We ran HSE06 hybrid DFT on Ni2InGa2 (P-3m1) and found that its electronic density of states near the Fermi level (within about 0.2 eV) is 0.256 states/eV per atom.

When Cu<sub>2</sub>Ag (No. 164) is calculated with rev-vdW-DF2, the electronic density of states near the Fermi level (within about 0.2 eV) is 0.292 states/eV per atom and the average Fermi velocity is 11.23 10⁵ m/s.

We ran HISS on the InZn<sub>2</sub>AgSr(100) surface (No. 44) (film 8.7 angstroms in thickness) and found that its electronic density of states near the Fermi level (within about 0.2 eV) is 0.423 states/eV per atom.

We ran HISS on the Ga<sub>6</sub>Co<sub>5</sub>Fe(001) surface (No. 71) (film 18.1 angstroms in thickness) and found that its electronic density of states near the Fermi level (within about 0.2 eV) is 0.188 states/eV per atom.